Simulation summary

compound; symmetry; functional; result
HfZrTiNiPd3As4; Pm, no. 6; r²SCAN; "Drude plasma energy ħΩ_p 0.93 eV; rms band velocity at the Fermi level 2.44 ×10⁵ m/s; bulk resistivity × electron mean free path 149 ×10⁻¹⁶ Ω m²; smallest principal plasma frequency 0.73 eV; largest intraband plasma frequency 1.09 eV; ρ × λ (best axis) 105 ×10⁻¹⁶ Ω m²"
KMn2Cl6; C2/m, no. 12; r²SCAN+U+rVV10; magnetization 0.44 T
BaCeAgSeS2; Cmcm; r²SCAN+rVV10; "electron effective mass for density of states calculations 1.3 mₑ; CB effective density of states at 300 K 3.7e+19 per cm³; gap to the next-higher conduction band in the same spin channel 0.10 eV; DOS effective mass m*_DOS (holes) 25 mₑ; Nv at 300 K 3.2e+21 per cm³; energy offset ΔE to the next same-spin valence band 1.29 eV"
Ir2ZnGe; P4/mmm, no. 123; r²SCAN; D(EF) with spin-orbit interaction 0.31 per eV per atom
Zr2TiNi2Pd2As4; Pm; r²SCAN; "shortest Ni–As bond length 2.43 angstrom; shortest Pd–As bond length 2.45 angstrom; shortest Ti–As bond length 2.52 angstrom; shortest Zr–As bond length 2.70 angstrom"
ScHfPt4Ga2; P-6m2, no. 187; r²SCAN; "interband contribution to ε2 at 0.5 eV 58; interband contribution to ε2 at 0.75 eV 38; interband contribution to ε2 at 1 eV 18; interband contribution to ε2 at 1.25 eV 13; interband contribution to ε2 at 1.5 eV 15; interband contribution to ε2 at 2 eV 14"
Ca2Pd2Ga; C2/c, no. 15; r²SCAN; N(EF) 0.23 per eV per atom
Li2PbMoCl8; P-1, no. 2; r²SCAN+U+rVV10; magnitude of the spin contribution to the molybdenum magnetic moment in the presence of SOC 1.44 Bohr magnetons
(C8H14N2)Cl2; P-1, no. 2; r²SCAN+rVV10 shifted to the HSE06 gap; "long-wavelength refractive index 1.74; optical dielectric constant 3.04; refractive index n (λ = 589 nm) 1.78; optical anisotropy Δn in the long-wavelength limit 0.236; Δn at 589 nm 0.265; Abbe coefficient 30"
Ga2SbTe4; P4/nnc; r²SCAN+rVV10; electron band mass 0.28 mₑ
NaMn2Cr3S8; R3m, no. 160; r²SCAN; electron band mass 0.57 mₑ
YZn6Ga6; Immm, no. 71; r²SCAN; N(EF) 0.26 per eV per atom